Simulation summary

[r2SCAN meta-GGA] ZnInAsO (R-3m, #166) (remark: doubtful: it includes the strain energy of another functional's geometry): formation energy from the elements = -0.7 eV/atom
[OFR2] La3CoSn (Pm-3m): formation energy from the elements = -0.5 eV/atom
[DFT (PBEsol)] P₂SSe₂ (Immm, #71): formation energy from the elements = 0.0 eV/atom
[r2SCAN meta-GGA] Al6P2As3Sb (P3m1): formation energy from the elements = -0.6 eV/atom
[RPA@r²SCAN] CaBa (R-3m, #166): formation energy from the elements = 0.1 eV/atom
[r²SCAN+SOC] Pb₃MgSe₃Te (R3m, #160): formation energy from the elements = -0.6 eV/atom
[HSE06 hybrid DFT] Ag2CuPbTe4 (I-42m): formation energy from the elements = -0.1 eV/atom
[DFT-LDA] CdPb₂S₃ (P-3m1, #164): formation energy from the elements = -0.6 eV/atom
[DFT-LDA] MnAg₂SbS₄ (I-42m, #121) (remark: doubtful: it includes the strain energy of another functional's geometry): formation energy from the elements = -0.2 eV/atom
[HSE06 hybrid DFT] Mn₃MgSTe₃ (Amm2, #38) (remark: not the ground state): formation energy from the elements = -0.9 eV/atom
[r²SCAN+rVV10] SnHfS₂Te₂ (P3m1, #156): formation energy from the elements = -0.6 eV/atom
[r2SCAN meta-GGA] Sn2Sc2Te5 (P-3m1) (remark: doubtful: it includes the strain energy of another functional's geometry): formation energy from the elements = -0.9 eV/atom
[HSE06 hybrid DFT] FeHfS₂ (P-31m, #162) (remark: not the ground state): formation energy from the elements = -1.0 eV/atom
[r²SCAN+D3(BJ)] RbK4CuO2S (P4/mmm) (remark: doubtful: it includes the strain energy of another functional's geometry): formation energy from the elements = -1.2 eV/atom
[r2SCAN meta-GGA] PbRhTiLi (F-43m, #216): formation energy from the elements = -0.5 eV/atom
[MACE-MPA-0 (machine-learned potential)] selenium(VI) oxide (Pnna, #52): formation energy from the elements = -0.4 eV/atom [experiment: SeO3 (P-421c): formation enthalpy -39.9 kcal/mol (298 K)]
[HSE06 hybrid DFT] GaInAg₂Se₂Te₂ (C2, #5): formation energy from the elements = -0.5 eV/atom
[rVV10] RbH₂I (Pmmn, #59): formation energy from the elements = -0.9 eV/atom
[DFT (PBEsol)] Al₄Co₃Ir (P4/mmm, #123): formation energy from the elements = -0.7 eV/atom
[DFT (PBEsol)] In₂Ag (Fm-3m, #225): formation energy from the elements = 0.0 eV/atom
[r2SCAN meta-GGA] Zr3Ir2In3 (P-62m): formation energy from the elements = -0.7 eV/atom
[HSE06 hybrid DFT] MgLa2TiO6 (R-3) (remark: doubtful: it includes the strain energy of another functional's geometry): formation energy from the elements = -3.4 eV/atom
[PET-OMAD-S (machine-learned potential)] AgAuSb₄ (P2/m, #10): formation energy from the elements = 0.0 eV/atom
[r2SCAN meta-GGA] TiZnAg₂S₃Te (Cm, #8): formation energy from the elements = -0.7 eV/atom
[DFT (PBEsol)] lanthanum ditelluride (C2/m, #12): formation energy from the elements = -1.3 eV/atom
[optB88-vdW] CoMoVTi (F-43m, #216): formation energy from the elements = -0.2 eV/atom
[DFT-LDA] AgAu2Al (Cm) (remark: doubtful: it includes the strain energy of another functional's geometry): formation energy from the elements = -0.2 eV/atom
[HSE06 hybrid DFT] Hg₃CdS₃Se (R3m, #160): formation energy from the elements = -0.4 eV/atom
[SevenNet-l3i5 (machine-learned potential)] Sn₂NiMn₅N₂ (I4/mmm, #139): formation energy from the elements = -0.2 eV/atom
[optB88-vdW] Ag2HgSnS2Se2 (Fmm2): formation energy from the elements = -0.3 eV/atom
[r²SCAN+D3(BJ)] SnAg₂BeSe₄ (I-4, #82): formation energy from the elements = -0.4 eV/atom
[RPA@r²SCAN] LiHfRhSn (F-43m): formation energy from the elements = -0.8 eV/atom